Simulation summary

cubic RbCaF₃(100) grown on trigonal PtS₂(0001); r2SCAN+rVV10; work of separation: 0.30 J/m²; shortest distance across: 2.98 Å; interface dipole: -0.14 eV
trigonal CaMg₂As₂(101̄1) grown on phase III KNO₃(112̄0); r2SCAN+rVV10; work of separation: 0.47 J/m²; shortest distance across: 2.11 Å; interface dipole: 0.81 eV
N-terminated TaN(112̄1) (ε-TaN structure)/Tl(0001) interface; r2SCAN+rVV10; work of separation: 1.15 J/m²; work of adhesion (at most twice the metal's surface energy): 0.94 J/m²; contact angle: 0 degrees; spacing: 2.04 Å
hexagonal Zn(0001) grown on tetragonal ZnP₂(001); r2SCAN+rVV10 (remark: this method failed a lab check: work of separation); work of separation: 0.79 J/m²
orthorhombic ScAlN₂(110) [wurtzite (10-10)] grown on hexagonal CdS(112̄0); r2SCAN+rVV10; work of separation: 1.18 J/m²; shortest distance across: 2.16 Å; interface dipole: -1.45 eV
Pm-3m NdCd(110) on P212121 KAs(001); r2SCAN+rVV10 (remark: this method failed a lab check: work of separation); work of separation: 0.85 J/m²
orthorhombic NbB(010) grown on tetragonal PtS(101); r2SCAN+rVV10 (remark: this method failed a lab check: work of separation); work of separation: 3.71 J/m²
rhombohedral RbNdO₂(0001) grown on rhombohedral Sb₂Te₃(0001); r2SCAN+rVV10; work of separation: 0.28 J/m²; shortest distance across: 3.72 Å; interface dipole: -2.39 eV
hexagonal Ta₂GaC(0001) grown on rhombohedral RbNdS₂(0001); r2SCAN+rVV10 (remark: this method failed a lab check: work of separation); work of separation: 0.46 J/m²
Pnma Sr2Ge(100) on R-3m B(01-12); r2SCAN+rVV10; work of separation: 2.01 J/m²; shortest distance across: 2.21 Å; interface dipole: -2.92 eV
tetragonal ZnSiAs₂(100) grown on orthorhombic ZnGeN₂(010); r2SCAN+rVV10; work of separation: 1.16 J/m²; shortest distance across: 1.90 Å; interface dipole: 0.28 eV
monoclinic Al₂O₃(100) grown on orthorhombic CaZrO₃(010); r2SCAN+rVV10; work of separation: 1.98 J/m²; shortest distance across: 1.91 Å; interface dipole: 1.04 eV
Ti₅Si₃(101̄0) (Mn5Si3 structure)/Au(001) interface; r2SCAN+rVV10 (remark: this method failed its lab check); work of separation: 3.24 J/m²; work of adhesion (at most twice the metal's surface energy): 2.79 J/m²; contact angle: 0 degrees
tetragonal V₅Si₃(100) grown on cubic Ca₃SnO(100); r2SCAN+rVV10 (remark: this method failed a lab check: work of separation); work of separation: 2.37 J/m²
orthorhombic BaTiO₃(100) grown on emplectite BiCuS₂(001); r2SCAN+rVV10; work of separation: 0.59 J/m²; shortest distance across: 1.93 Å; interface dipole: -2.20 eV
Nb₂O₅(110) (B-type pentoxide structure)/Pd(001) interface; r2SCAN+rVV10 (remark: this method failed a lab check: a work of adhesion's change between two substrates); work of separation: 1.19 J/m²; work of adhesion (at most twice the metal's surface energy): 1.19 J/m²; contact angle: 116 degrees
fcc Rh(111) grown on rhombohedral PdCoO₂(011̄5); r2SCAN+rVV10; work of separation: 2.91 J/m²; shortest distance across: 2.13 Å; contact potential: 0.79 eV
P63/m Nb3S4(10-10) on P-3m1 HfS2(0001); r2SCAN+rVV10 (remark: this method failed a lab check: work of separation); work of separation: 0.96 J/m²
hexagonal CuI(112̄0) grown on cubic Sc₂O₃(100); r2SCAN+rVV10; work of separation: 0.91 J/m²; shortest distance across: 1.87 Å; interface dipole: 1.23 eV
Ag(111) on N-ended MoN(11−20) (δ-MoN structure); r2SCAN+rVV10; work of separation: 1.07 J/m²; work of adhesion (at most twice the metal's surface energy): 1.07 J/m²; contact angle: 98 degrees; spacing: 1.63 Å
orthorhombic RuAs₂(010) grown on perovskite YCrO₃(110); r2SCAN+rVV10; work of separation: 1.57 J/m²; shortest distance across: 1.82 Å; interface dipole: 0.63 eV
Pm-3m YMg(110) on P41212 MgAs4(103); r2SCAN+rVV10 (remark: this method failed a lab check: work of separation); work of separation: 2.14 J/m²
hexagonal Ru(101̄1) grown on β-BaB₂O₄(112̄0); r2SCAN+rVV10 (remark: this method failed a lab check: work of separation); work of separation: 0.90 J/m²
C15 ZrW₂(111) grown on trigonal Ge₂Sb₂Te₅(0001); r2SCAN+rVV10 (remark: this method failed a lab check: work of separation); work of separation: 2.83 J/m²
ferroelectric orthorhombic ZrO₂(100) grown on orthorhombic CaMnO₃(010); r2SCAN+rVV10; work of separation: 2.62 J/m²; shortest distance across: 1.87 Å; interface dipole: -1.22 eV
trigonal PtSe₂(0001) grown on tetragonal InGaAs₂(100) [zincblende (110)]; r2SCAN+rVV10 (remark: this method failed a lab check: work of separation); work of separation: 0.29 J/m²
cubic AuZn(100) grown on tetragonal BaTiO₃(100); r2SCAN+rVV10 (remark: this method failed a lab check: work of separation); work of separation: 1.28 J/m²
F-43m CdSe(100) on Amm2 BaTiO3(100); r2SCAN+rVV10; work of separation: 0.62 J/m²; shortest distance across: 2.25 Å; interface dipole: 0.78 eV
hexagonal Dy(101̄0) grown on orthorhombic SrNbO₃(010); r2SCAN+rVV10; work of separation: 2.46 J/m²; shortest distance across: 2.16 Å; contact potential: 1.45 eV
Cu3Au(111) on GeO2(110) (rutile structure); r2SCAN+rVV10 (remark: this method failed a lab check: a work of adhesion's change between two substrates); work of separation: 1.08 J/m²; work of adhesion (at most twice the metal's surface energy): 1.08 J/m²; contact angle: 110 degrees
TiSi₂(010) (Fddd) grown on rhombohedral Ni₃Se₂(101̄1); r2SCAN+rVV10; work of separation: 2.06 J/m²; shortest distance across: 2.18 Å; contact potential: -0.09 eV
hcp Lu(0001) grown on tetragonal BaHfN₂(001); r2SCAN+rVV10 (remark: this method failed a lab check: work of separation); work of separation: 1.53 J/m²